Calculated properties

Compound	Symmetry	Functional	Energy relative to the composition-weighted average of MgCdSi2P4 and MgCdSi2Sb4 in their I-4 forms [meV/atom]
MgCdSi2Sb2P2	C2	r2SCAN+rVV10	55.21